DFT results

Calculations on P_Si (next to 1 Si and 3 Sn) in SiSn in P3m1 (sublattice concentration 1/12) with DFT (PBEsol) yield a substitutional energy of 0.1 eV.

Calculations on Br3Cl3Rb2Sn in Fmm2 with DFT (PBE) yield a mean shortest distance from Br to any other atom of 2.641 angstrom.

With DFT (PBEsol), we obtain for Li_i⁰ in O5SbTa in Amm2 (28-atom simulation cell, with respect to the elemental phases) a formation energy E_f of -2.5 eV.

With MS2, we obtain for Cd_i⁰ in Ruddlesden-Popper CdCl4Rb2 (supercell size: 35 atoms) a calculated largest eigenvalue gap in the neighborhood of the Fermi level of 1.941 eV and a calculated occupied-unoccupied gap of 1.809 eV.

Calculations on a neutral Al vacancy in Co2FeAl in Fm-3m (32-atom cell, from the pure elements) with DFT (PBEsol) yield a formation energy E_f of 3.5 eV.

Calculations on the (10-10) surface of In3AsSb2 in P-3m1 (3.5 Å film) with r2SCAN meta-GGA (remark: doubtful: it includes the strain energy of another functional's geometry) yield a surface energy γ of 0.5 J m-2.

Calculations on the (110) surface of Fe5PtNi4 in Pmmm (4.2 Å film) with r2SCAN meta-GGA yield a work function of 4.8 eV.

With rSCAN, we obtain for the (110) face of B3 MgSe (10.5 Å thick layer) a calculated band gap of 3.2 eV. Experimentally, bulk MgSe (zinc blende, F-43m) has a band gap of 4.05 eV (300 K).

With r2SCAN meta-GGA, we obtain for the hafnium titanium nitride Hf3TiN4 in Pm-3m (remark: doubtful: it includes the strain energy of another functional's geometry) a mixing energy relative to HfN and TiN in the Fm-3m structure of 6.189 meV/atom.

With r2SCAN meta-GGA, we obtain for a sheet of vanadium molybdenum oxide V2MoO8 (remark: doubtful) a mean shortest distance from V to any other atom of 1.562 angstrom.

Calculations on a sheet of HfTiS4 in P2/m (2 layers) with r2SCAN+D3(BJ) yield an E_vac − E_CBM of 5.7 eV.

Calculations on the (010) face of Co-Fe compound CoFe in Cmme (6.0 Å thick layer) with MACE-MPA-0 (machine-learned potential) yield a surface energy γ of 2.3 J m-2.

With PBE+D3(BJ), we obtain for Br_i⁰ in alpha-BeBr2 (30-atom simulation cell, Be-rich chemical potentials) a formation energy E_f of 2.9 eV.

Calculations on GeSiSn2 in P3m1 with r2SCAN meta-GGA yield an average DOS within approximately ±0.4 eV of the Fermi level of 0.121 states/eV per atom.

With RPBE, we obtain for the (010) face of scandium indium nitride Sc3In2N5 in Immm (4.6 Å thick layer) (remark: doubtful: it includes the strain energy of another functional's geometry) a surface energy γ of 0.6 J m-2.

Calculations on Hf2ZrTiNb2N6 in C2 with DFT (PBE) (remark: doubtful: it includes the strain energy of another functional's geometry) yield a mixing energy relative to HfTiNbN3 and HfZrNbN3 in the Imm2 structure of 2.939 meV/atom.